Calculations on Rh(CF$_{3}$C(O)CC(CF$_{3}$)O)(CO)$_{2}$(ads) on Rh(211) with rev-vdW-DF2 yield a minimum Rh-Rh bond length between adsorbate and surface of 2.65 Å, a minimum adsorbate–surface C–Rh distance of 1.99 Å, a minimum adsorbate–surface O–Rh distance of 2.10 Å, a r$_{max}$(Rh–C), adsorbate-internal bonds of 2.05 Å, a r$_{max}$(C–O), adsorbate-internal bonds of 1.27 Å and a d$_{max}$(C-C) within the adsorbate of 1.55 Å.